Task: estimate the RPBE//rev-vdW-DF2 result for SiH3N(CH3)2(ads) on HfSi(210) (Si-term., b < c < a) (remark: the same calculation in rev-vdW-DF2 missed its lab check).
Answer: E_ads (negative if bound) -0.61 eV and reaction energy of formation from gaseous CH4, NH3, SiH4 and H2 1.52 eV

Task: estimate the HSE06-D3//r2SCAN+rVV10 result for CH4/β-Ga2O3(010) (clean surface) (molecularly adsorbed at 0.73 per nm²) (remark: the surface is metastable, as it has a lower form).
Answer: adsorption energy E_ads (negative = exothermic) -0.34 eV

Task: estimate the RPBE//rev-vdW-DF2 result for SiCl2 adsorbed on the Si-terminated NbSi2(10-12) surface (remark: the same calculation in rev-vdW-DF2 missed its lab check).
Answer: E_ads (negative if bound) -1.42 eV and ΔEf (vs. HCl(g), SiH4(g), H2(g)) -1.50 eV

Task: estimate the RPBE//rev-vdW-DF2 result for SiCl2(CH3)2/Ru(0001) (remark: the same calculation in rev-vdW-DF2 missed its lab check).
Answer: E_ads (negative if bound) 0.47 eV and reaction energy of formation from gaseous CH4, SiH4, HCl and H2 -0.54 eV

Q: What does r2SCAN+rVV10//rev-vdW-DF2 give for RuF4 adsorbed on the Al-terminated RuAl(100) surface pre-covered by 11.2 F nm⁻² (1.07 nm² of surface per periodic cell) (remark: the same calculation in rev-vdW-DF2 missed its lab check on clean surfaces; the surface itself rearranges; the layer rearranges into a higher form than its reference, and a lower one may exist)?
A: The E_ads (negative if bound) is -5.55 eV and the shift in adsorption energy vs. the clean surface (positive if weaker) is 2.94 eV.

Q: What does r2SCAN+rVV10 give for Zr(NEtMe)4 adsorbed on fluorinated monoclinic ZrO2(-111), with 18.0 F per nm² (molecularly adsorbed at 0.75 per nm²) (remark: not checked against measurements; the surface is metastable, as it has a lower form; a bond of the surface opens)?
A: The adsorption energy E_ads (negative = exothermic) is -2.12 eV.

Task: estimate the HSE06-D3//r2SCAN+rVV10 result for SiF4 adsorbed on the bare a-InGaZnO4 surface (a = amorphous) (molecularly adsorbed at 0.86 per nm²) (remark: not checked against measurements; one small patch, and a learned potential made the glass).
Answer: adsorption energy E_ads (negative = exothermic) -1.80 eV

Q: What does rev-vdW-DF2//r2SCAN+rVV10 give for SiF2 adsorbed on amorphous HfO2 with 6.7 OH per nm² (coverage 0.84 per nm², intact) (remark: not checked against measurements; one small patch, and a learned potential made the glass)?
A: The adsorption energy E_ads (negative = exothermic) is -1.11 eV.

Task: estimate the HSE06-D3//r2SCAN+rVV10 result for Cl2 adsorbed on bare rutile TiO2(110) (coverage 0.87 per nm², intact) (remark: not checked against measurements; depends on the slab's thickness).
Answer: adsorption energy E_ads (negative = exothermic) -0.61 eV

Task: estimate the RPBE-D3//r2SCAN+rVV10 result for SiMe3(NMe2) adsorbed on amorphous Si3N4 with 4.3 NH2 and 4.3 NH per nm² (molecularly adsorbed at 0.86 per nm²) (remark: not checked against measurements; one small patch, and a learned potential made the glass; the surface is metastable, as it has a lower form).
Answer: adsorption energy E_ads (negative = exothermic) -0.74 eV

Task: estimate the rev-vdW-DF2//r2SCAN+rVV10 result for SiMe3(NMe2) adsorbed on hydroxylated bixbyite Y2O3(111), with 3.1 bridging OH per nm² (molecularly adsorbed at 0.52 per nm²) (remark: not checked against measurements).
Answer: adsorption energy E_ads (negative = exothermic) -0.77 eV

Q: What does rev-vdW-DF2//r2SCAN+rVV10 give for TaCl5 adsorbed on the hydroxylated (0001) surface of α-Al2O3, with 15.3 bridging OH groups per nm² (molecularly adsorbed at 0.73 per nm²) (remark: not checked against measurements; a bond of the surface opens)?
A: The adsorption energy E_ads (negative = exothermic) is -1.27 eV.

Task: estimate the ωB97M-V//r2SCAN+rVV10 result for Mo(CO)6 adsorbed on hydroxylated rutile SnO2(110), with 4.7 terminal OH and 4.7 bridging OH per nm² (coverage 0.78 per nm², intact) (remark: not checked against measurements; depends on the slab's thickness).
Answer: adsorption energy E_ads (negative = exothermic) -0.46 eV

Task: estimate the RPA+rSE@PBEsol//r2SCAN+rVV10 result for AlCl3 on free-standing monolayer MoS2 with 1/16 of the top-layer S atoms removed (molecularly adsorbed at 0.72 per nm²) (remark: not checked against measurements; counts from the monomer, though the vapour can be largely dimers).
Answer: adsorption energy E_ads (negative = exothermic) -0.86 eV

Q: What does RPBE//rev-vdW-DF2 give for WOCl4/W(110) (remark: the same calculation in rev-vdW-DF2 missed its lab check; some starts fell apart, so it may be short-lived)?
A: The E_ads (negative if bound) is -2.70 eV and the formation energy (reference phases: W(s), HCl(g), H2O(g), H2(g)) is -3.92 eV.

Q: What does RPA+rSE@PBEsol//r2SCAN+rVV10 give for SiMe3(NMe2) adsorbed on α-cristobalite SiO2(101) with 4.9 Si-CH3 per nm² (coverage 0.61 per nm², intact) (remark: not checked against measurements)?
A: The adsorption energy E_ads (negative = exothermic) is -0.40 eV.

Task: estimate the r2SCAN+rVV10//rev-vdW-DF2 result for NiCp(NO) adsorbed on Ni-terminated δ-Ni2Si(100) (axes b < a < c) (remark: the same calculation in rev-vdW-DF2 missed its lab check).
Answer: E_ads (negative if bound) -3.27 eV and formation energy relative to Ni(s), CH4(g), NH3(g), H2O(g) and H2(g) 7.12 eV

Q: What does rev-vdW-DF2//r2SCAN+rVV10 give for Hf(NEt2)4 adsorbed on Si(100)-(2×1), with one Cl on each dimer atom (coverage 0.42 per nm², intact) (remark: not checked against measurements; the gap nearly closes, so it's sensitive to the cell and method)?
A: The adsorption energy E_ads (negative = exothermic) is -0.65 eV.

Task: estimate the rev-vdW-DF2//r2SCAN+rVV10 result for GaMe3 adsorbed on amorphous Si2N2O with 1.7 NH2, 3.4 OH and 3.4 NH per nm² (molecularly adsorbed at 0.85 per nm²) (remark: not checked against measurements; one small patch, and a learned potential made the glass; the surface is metastable, as it has a lower form).
Answer: adsorption energy E_ads (negative = exothermic) -0.80 eV

Q: What does HSE06-D3//r2SCAN+rVV10 give for adsorbed H2 on unpassivated Ge(100) with a p(2×2) buckled-dimer reconstruction (molecularly adsorbed at 0.78 per nm²) (remark: the same calculation in r2SCAN+rVV10 missed its lab check)?
A: The adsorption energy E_ads (negative = exothermic) is -0.10 eV.

Task: estimate the rev-vdW-DF2 result for AlCl3 on Al-terminated θ-CuAl2(001) with 21.9 preadsorbed Cu atoms per nm² (1.46 nm² of surface per periodic cell) (remark: this method missed its lab check on clean surfaces; the surface itself rearranges; the layer rearranges into a lower form than its reference; an adsorbed state may be short-lived; the layer has a lower arrangement that the search missed; the layer is metastable).
Answer: E_ads (negative if bound) -2.57 eV and shift in adsorption energy vs. the clean surface (positive if weaker) -0.74 eV

Task: estimate the r2SCAN+rVV10//rev-vdW-DF2 result for CH2CCH2/Ir(111) (remark: the same calculation in rev-vdW-DF2 missed its lab check).
Answer: E_ads (negative if bound) -3.03 eV and E_f (vs. CH4(g), H2(g)) 2.17 eV

Q: What does rev-vdW-DF2 give for SOCl2 on an initially clean (110) surface of NiAl (molecularly adsorbed at 1.08 per nm²) (remark: the same calculation in r2SCAN+rVV10 missed its lab check; at best metastable, as a reacted form is lower in r2SCAN+rVV10)?
A: The adsorption energy E_ads (negative = exothermic) is -0.36 eV.

Task: estimate the rev-vdW-DF2//r2SCAN+rVV10 result for MeNH2 adsorbed on Si0.5Ge0.5(100)-(2×1), with one H on each dimer atom (molecularly adsorbed at 0.82 per nm²) (remark: not checked against measurements; one random arrangement of the alloy).
Answer: adsorption energy E_ads (negative = exothermic) -0.28 eV